Calculated properties

| crystal | symmetry | case | method | result |
|---|---|---|---|---|
| Ga4BAs5 | I-4 | - | r²SCAN | atomic volume 20.6 Å3/atom |
| La₂C₂N₄ClF | Pm | - | r²SCAN | mass per unit volume 4.467 g cm⁻³; average nearest-neighbour interatomic distance 1.786 Å; cell length a 5.408 Å; unit-cell edge length b 3.896 Å; unit-cell edge length c 7.307 Å; lattice angle β of the conventional cell 95.45 ° |
| CuBa₄NaC₂O₁₀ | I4̄2m | at p = 3 GPa | PBEsol+DMFT | calculated bandgap energy 2.28 eV |
| Nb2Ti2CN | Pm | - | HSE06 | calculated bandgap energy 0.00 eV |